PBEsol on r2SCAN geometries predicts that substitutional Hf on the Ru sublattice at an anti-phase boundary on (112) in AlRu (Pm-3m) (displacement vector 1/2[11-1], after lateral displacement from the ideal structure) (remark: not checked against measurements) has a segregation energy (on the site nearest the fault plane, negative if bound) of -0.847 eV.